Relaxed structures from a DFT study of the ligand transfer F* + BBr3 → Br* + BFBr2, which hands Br to a top Hf atom (originally bonded to 6 F) on HfF4(100)

They can include metastable forms and reference structures, such as a clean host or a free molecule. Learned potentials proposed many of the starting structures, and made any amorphous part.

A slab (BBr3F128Hf32), relaxed in r2SCAN+rVV10 with the first 54 atoms held:
164
Lattice="12.5099 0 0 -3.1301 12.1119 0 0 0 30" pbc="T T F"
F 6.862 3.337 6
F -0.847 4.198 6.009
F -0.958 9.393 6
F 3.844 10.254 6.009
F 12.185 1.041 6.611
F 3.534 3.062 6.595
F 4.365 7.097 6.611
F 8.224 9.118 6.595
F 9.27 5.714 6.898
F 1.45 11.769 6.898
F 7.005 0.626 7.086
F -0.815 6.682 7.086
F 9.272 3.13 7.294
F 1.452 9.186 7.294
Hf 7.364 2.529 7.61
Hf 10.753 4.718 7.566
Hf -0.456 8.585 7.61
Hf 2.933 10.774 7.566
F 1.586 2.205 8.095
F 6.276 8.261 8.095
F 4.196 5.037 8.199
F 8.885 11.093 8.199
F 5.468 2.561 8.308
F 10.158 8.617 8.308
F 11.482 2.902 8.389
F 3.661 8.958 8.389
Hf -0.117 1.059 8.47
Hf 3.429 3.119 8.461
Hf 4.573 7.115 8.47
Hf 8.118 9.175 8.461
F 7.421 4.031 8.985
F -0.319 5.206 9.028
F -0.399 10.087 8.985
F 4.371 11.262 9.028
F 1.973 4.347 9.243
F 6.662 10.404 9.243
F 10.512 0.708 9.254
F 3.602 1.217 9.28
F 8.157 1.512 9.276
F 6.129 6.044 9.302
F 2.691 6.764 9.254
F 8.292 7.274 9.28
F 0.337 7.568 9.277
F -1.691 12.1 9.302
F 9.638 5.04 9.384
F 1.818 11.096 9.384
F 0.243 1.979 10.409
F 4.248 3.604 10.396
Hf 7.881 5.522 10.368
Hf 1.084 5.927 10.354
F 4.932 8.034 10.409
F 8.938 9.661 10.396
Hf 0.06 11.578 10.368
Hf 5.774 11.983 10.354
F 7.152 0.305 11.406
F 6.283 4.601 11.412
F 2.778 5.401 11.417
F -0.663 6.373 11.416
F -1.531 10.653 11.415
F 7.469 11.455 11.414
F 4.661 0.388 11.507
F 2.288 0.922 11.523
F 9.441 1.511 11.517
F 8.657 3.918 11.466
F 0.61 4.204 11.455
F 9.355 6.455 11.5
F 6.977 6.976 11.521
F 1.612 7.566 11.521
F 0.849 9.964 11.453
F 5.301 10.258 11.45
F 0.001 0.392 12.341
Hf 0.914 2.27 12.335
Hf 4.385 4.428 12.31
F 4.692 6.445 12.349
Hf 5.605 8.328 12.334
Hf 9.077 10.484 12.311
F 2.782 3.084 12.367
F 7.476 9.136 12.363
F 5.166 2.574 12.731
F 11.425 2.577 12.707
F 3.602 8.629 12.706
F 9.86 8.63 12.747
Hf 5.965 0.715 13.11
F 7.552 2.073 13.073
Hf 9.431 2.87 13.125
F 10.327 4.757 13.063
Hf 10.647 6.766 13.114
F -0.266 8.12 13.13
Hf 1.609 8.928 13.122
F 2.525 10.812 13.078
F 0.898 3.61 13.939
F 5.702 4.76 13.925
F -0.216 5.767 13.926
F 5.587 9.673 13.927
F -2.132 10.831 13.93
F 4.487 11.849 13.928
F 4.03 0.546 14
F 9.736 0.997 14.028
F 1.595 1.214 14.046
F 8.085 4.169 14.04
F 3.183 4.905 13.98
F 8.694 6.568 13.979
F 1.925 7.029 14.016
F 6.293 7.275 14.036
F 0.268 10.275 13.969
F 7.863 10.967 13.962
F 6.11 1.46 15.034
F 10.198 3.224 15.035
F 2.348 9.244 15.04
Hf 1.428 5.272 15.065
Hf 7.152 5.684 15.09
F -1.76 7.453 15.055
Hf 6.128 11.325 15.072
Hf -0.658 11.744 15.092
F 2.324 3.668 16.045
F 6.998 9.724 16.047
F 0.49 6.842 16.129
F -1.041 9.915 16.118
F 4.512 10.486 16.129
F 8.337 0.761 16.176
F 6.741 3.935 16.214
F -0.151 4.438 16.176
F 8.922 5.23 16.201
F 5.36 6.029 16.156
F 1.099 11.256 16.167
F -2.388 11.997 16.246
F 10.646 0.02 16.39
F 2.844 1.17 16.405
F 7.506 7.221 16.41
F 2.754 6.057 16.471
Hf 6.897 2.007 16.976
Hf 10.471 4.11 16.976
Hf -0.941 8.06 16.982
Hf 2.648 10.166 16.965
F 11.476 2.268 17.068
F 4.882 2.414 17.072
F 3.721 8.329 17.094
F 9.561 8.475 17.088
F 8.791 2.913 17.249
F 6.191 0.073 17.328
F 0.995 8.941 17.27
F 10.908 6.13 17.39
Hf 2.946 2.725 17.845
Hf 4.194 6.511 17.839
Hf 12.009 0.462 17.857
Hf 7.576 8.73 17.865
F 4.203 4.512 18.12
F 8.642 10.558 18.075
F 1.16 1.571 18.194
F 5.971 7.258 18.366
F 6.165 9.839 18.515
F 1.755 4.02 18.59
F -0.229 11.215 18.675
F 6.85 2.186 18.841
F 10.583 4.003 18.843
F -0.969 8.355 18.846
F 2.79 10.096 18.831
F 10.759 0.804 19.219
F 3.547 1.789 19.385
F 8.32 8.072 19.465
Br 2.985 6.92 19.943
B -0.504 11.202 19.962
Br -2.319 11.668 20.459
Br 0.743 10.736 21.272

A slab (BBr3F128Hf32), relaxed in r2SCAN+rVV10 with the first 54 atoms held:
164
Lattice="12.5099 0 0 -3.1301 12.1119 0 0 0 30" pbc="T T F"
F 6.862 3.337 6
F -0.847 4.198 6.009
F -0.958 9.393 6
F 3.844 10.254 6.009
F 12.185 1.041 6.611
F 3.534 3.062 6.595
F 4.365 7.097 6.611
F 8.224 9.118 6.595
F 9.27 5.714 6.898
F 1.45 11.769 6.898
F 7.005 0.626 7.086
F -0.815 6.682 7.086
F 9.272 3.13 7.294
F 1.452 9.186 7.294
Hf 7.364 2.529 7.61
Hf 10.753 4.718 7.566
Hf -0.456 8.585 7.61
Hf 2.933 10.774 7.566
F 1.586 2.205 8.095
F 6.276 8.261 8.095
F 4.196 5.037 8.199
F 8.885 11.093 8.199
F 5.468 2.561 8.308
F 10.158 8.617 8.308
F 11.482 2.902 8.389
F 3.661 8.958 8.389
Hf -0.117 1.059 8.47
Hf 3.429 3.119 8.461
Hf 4.573 7.115 8.47
Hf 8.118 9.175 8.461
F 7.421 4.031 8.985
F -0.319 5.206 9.028
F -0.399 10.087 8.985
F 4.371 11.262 9.028
F 1.973 4.347 9.243
F 6.662 10.404 9.243
F 10.512 0.708 9.254
F 3.602 1.217 9.28
F 8.157 1.512 9.276
F 6.129 6.044 9.302
F 2.691 6.764 9.254
F 8.292 7.274 9.28
F 0.337 7.568 9.277
F -1.691 12.1 9.302
F 9.638 5.04 9.384
F 1.818 11.096 9.384
F 0.243 1.979 10.409
F 4.248 3.604 10.396
Hf 7.881 5.522 10.368
Hf 1.084 5.927 10.354
F 4.932 8.034 10.409
F 8.938 9.661 10.396
Hf 0.06 11.578 10.368
Hf 5.774 11.983 10.354
F 7.152 0.304 11.405
F 6.284 4.602 11.413
F 2.779 5.401 11.414
F -0.661 6.366 11.42
F 5.3 10.259 11.45
F -1.532 10.656 11.414
F 7.47 11.456 11.415
F 4.662 0.387 11.507
F 2.289 0.924 11.522
F 9.439 1.509 11.519
F 8.657 3.915 11.462
F 0.612 4.203 11.453
F 9.355 6.456 11.498
F 6.979 6.98 11.518
F 1.616 7.567 11.521
F 0.845 9.968 11.463
F 0.003 0.392 12.346
Hf 0.914 2.27 12.335
Hf 4.384 4.428 12.31
F 4.693 6.446 12.345
Hf 5.606 8.33 12.334
Hf 9.077 10.486 12.312
F 2.781 3.085 12.372
F 7.477 9.14 12.366
F 5.166 2.571 12.732
F 11.423 2.576 12.704
F 3.604 8.625 12.714
F 9.86 8.631 12.738
Hf 5.968 0.712 13.108
F 7.553 2.07 13.076
Hf 9.43 2.87 13.125
F 10.324 4.756 13.058
Hf 10.642 6.769 13.114
F -0.265 8.117 13.118
Hf 1.611 8.925 13.127
F 2.524 10.809 13.081
F 0.886 3.616 13.933
F 5.691 4.761 13.924
F 5.59 9.678 13.927
F -2.121 10.827 13.928
F 4.489 11.847 13.93
F 4.031 0.534 13.999
F 9.742 0.997 14.035
F 1.601 1.218 14.047
F 8.077 4.172 14.03
F 3.172 4.918 13.971
F -0.238 5.767 13.952
F 8.699 6.568 13.982
F 1.909 7.028 14.023
F 6.298 7.278 14.029
F 0.272 10.255 13.998
F 7.871 10.973 13.97
F 6.103 1.454 15.031
F 10.191 3.225 15.035
F -1.763 7.492 15.044
F 2.357 9.243 15.047
Hf 1.419 5.269 15.067
Hf 7.145 5.686 15.089
Hf 6.132 11.326 15.082
Hf -0.651 11.743 15.092
F 2.343 3.648 15.997
F 7.004 9.719 16.039
F 5.359 6.054 16.141
F 0.489 6.826 16.139
F 4.516 10.484 16.138
F 8.332 0.772 16.169
F 6.714 3.933 16.201
F -0.139 4.394 16.197
F 8.893 5.213 16.197
F -1.048 9.946 16.164
F 1.102 11.26 16.189
F -2.397 12.008 16.223
F 10.622 0.008 16.444
F 2.84 1.154 16.419
F 7.522 7.227 16.404
F 2.757 6.039 16.473
Hf 6.887 2.009 16.969
Hf 10.454 4.109 16.979
Hf -0.94 8.054 16.976
Hf 2.648 10.165 16.979
F 11.366 2.237 17.131
F 4.868 2.396 17.053
F 3.708 8.33 17.125
F 9.57 8.504 17.128
F 6.205 0.07 17.333
F 8.761 2.922 17.258
F 10.882 6.119 17.318
F 0.981 8.946 17.259
Hf 2.946 2.773 17.803
Hf 4.198 6.505 17.846
Hf 12.06 0.458 17.856
Hf 7.557 8.726 17.871
F 1.115 1.745 18.094
F 4.265 4.505 18.094
F 8.561 10.566 18.11
F 5.985 7.221 18.362
F 1.824 4.133 18.541
F 6.094 9.791 18.484
F 6.815 2.193 18.835
F 10.538 4.05 18.848
F -0.925 8.176 18.849
F 2.707 10.114 18.851
F 3.498 1.811 19.366
F 11.192 0.78 19.485
F 8.293 8.075 19.476
Br -1.457 11.249 19.518
Br 3.043 6.883 19.979
B 2.185 0.49 20.86
F 1.392 1.509 20.989
Br 3.567 0.064 22.057

A slab (BrF127Hf32), relaxed in r2SCAN+rVV10 with the first 54 atoms held:
160
Lattice="12.5099 0 0 -3.1301 12.1119 0 0 0 30" pbc="T T F"
F 6.862 3.337 6
F -0.847 4.198 6.009
F -0.958 9.393 6
F 3.844 10.254 6.009
F 12.185 1.041 6.611
F 3.534 3.062 6.595
F 4.365 7.097 6.611
F 8.224 9.118 6.595
F 9.27 5.714 6.898
F 1.45 11.769 6.898
F 7.005 0.626 7.086
F -0.815 6.682 7.086
F 9.272 3.13 7.294
F 1.452 9.186 7.294
Hf 7.364 2.529 7.61
Hf 10.753 4.718 7.566
Hf -0.456 8.585 7.61
Hf 2.933 10.774 7.566
F 1.586 2.205 8.095
F 6.276 8.261 8.095
F 4.196 5.037 8.199
F 8.885 11.093 8.199
F 5.468 2.561 8.308
F 10.158 8.617 8.308
F 11.482 2.902 8.389
F 3.661 8.958 8.389
Hf -0.117 1.059 8.47
Hf 3.429 3.119 8.461
Hf 4.573 7.115 8.47
Hf 8.118 9.175 8.461
F 7.421 4.031 8.985
F -0.319 5.206 9.028
F -0.399 10.087 8.985
F 4.371 11.262 9.028
F 1.973 4.347 9.243
F 6.662 10.404 9.243
F 10.512 0.708 9.254
F 3.602 1.217 9.28
F 8.157 1.512 9.276
F 6.129 6.044 9.302
F 2.691 6.764 9.254
F 8.292 7.274 9.28
F 0.337 7.568 9.277
F -1.691 12.1 9.302
F 9.638 5.04 9.384
F 1.818 11.096 9.384
F 0.243 1.979 10.409
F 4.248 3.604 10.396
Hf 7.881 5.522 10.368
Hf 1.084 5.927 10.354
F 4.932 8.034 10.409
F 8.938 9.661 10.396
Hf 0.06 11.578 10.368
Hf 5.774 11.983 10.354
F 7.152 0.307 11.404
F 6.285 4.602 11.413
F 2.78 5.401 11.415
F -0.666 6.366 11.41
F -1.535 10.656 11.412
F 7.469 11.456 11.415
F 4.662 0.393 11.502
F 2.288 0.922 11.52
F 9.438 1.51 11.521
F 8.659 3.917 11.469
F 0.611 4.204 11.455
F 9.353 6.449 11.502
F 6.978 6.98 11.52
F 1.617 7.567 11.519
F 0.841 9.971 11.465
F 5.301 10.259 11.455
F 0.001 0.391 12.346
Hf 0.914 2.272 12.334
Hf 4.385 4.428 12.311
F 4.692 6.447 12.347
Hf 5.605 8.327 12.334
Hf 9.075 10.484 12.31
F 2.782 3.084 12.365
F 7.474 9.14 12.368
F 5.166 2.573 12.733
F 11.424 2.577 12.707
F 3.605 8.632 12.708
F 9.857 8.628 12.736
Hf 5.963 0.713 13.106
F 7.554 2.069 13.086
Hf 9.432 2.869 13.132
F 10.329 4.756 13.076
Hf 10.65 6.768 13.112
F -0.266 8.122 13.102
Hf 1.612 8.924 13.128
F 2.514 10.812 13.075
F 0.899 3.608 13.94
F 5.701 4.764 13.925
F -0.211 5.774 13.924
F 5.59 9.665 13.939
F -2.119 10.818 13.92
F 4.485 11.834 13.917
F 4.019 0.526 13.99
F 9.741 0.989 14.029
F 1.604 1.217 14.034
F 8.088 4.174 14.039
F 3.18 4.91 13.973
F 8.701 6.574 13.989
F 1.921 7.038 14.022
F 6.292 7.275 14.037
F 0.269 10.241 14.017
F 7.869 10.971 13.973
F 6.087 1.443 15.027
F 10.201 3.209 15.046
F -1.745 7.486 15.038
F 2.369 9.259 15.042
Hf 1.43 5.267 15.072
Hf 7.151 5.69 15.094
Hf 6.12 11.324 15.071
Hf -0.663 11.743 15.085
F 8.31 0.776 16.139
F 2.333 3.684 16.056
F 0.489 6.834 16.139
F 7.026 9.743 16.059
F 6.741 3.932 16.201
F -0.162 4.433 16.162
F 8.908 5.227 16.203
F 5.37 6.016 16.175
F -1.068 9.971 16.183
F 4.526 10.489 16.152
F 1.088 11.277 16.196
F -2.437 12.049 16.169
F 2.811 1.17 16.412
F 2.766 6.089 16.442
F 7.503 7.23 16.417
F 10.582 0.031 16.451
Hf 6.881 2.014 16.97
F 4.869 2.421 17.048
Hf 10.463 4.122 16.979
Hf -0.936 8.067 16.977
Hf 2.645 10.176 16.975
F 11.518 2.287 17.132
F 3.709 8.344 17.112
F 9.561 8.489 17.07
F 8.798 2.9 17.239
F 0.982 8.956 17.247
F 6.198 0.078 17.336
F 10.89 6.133 17.352
Hf 12.018 0.459 17.831
Hf 4.182 6.518 17.84
Hf 2.928 2.683 17.869
Hf 7.61 8.742 17.878
F 4.102 4.514 18.109
F 8.772 10.573 18.152
F 1.264 1.272 18.358
F 5.94 7.33 18.355
F 1.588 3.859 18.543
F 6.267 9.922 18.541
F 6.847 2.213 18.83
F 10.544 4.03 18.845
F -0.96 8.269 18.838
F 2.731 10.107 18.841
F 11.109 0.748 19.44
F 3.664 1.946 19.431
F 8.331 7.995 19.442
Br 2.919 6.884 19.911
